First-principles data

Crystal, Symmetry, System, Theory, e²Qq/h (¹⁴N) [MHz], Local spin population from Voronoi analysis [electrons]
wurtzite AlN, P63mc, "Tc on Al's site, charge +2, spin 1, about C3v symmetry, nucleus: N with 4 Al at 1.87 to 1.90 Å, 3.7 Å from the atom with the most spin, mean of 6 alike", r2SCAN on HSE06 geometries, 0.05, 0.004